First-principles data

Task: estimate the derived from HSE06, and from the study of a defect (r²SCAN, against HSE06's band edges) result for Ge-site Cr in triclinic Sr₃Ge₇Si₅O₂₇ in P1, No. 1.
Answer: separation of the Cr acceptor level EA from the nearer of EV and EC 2.09 eV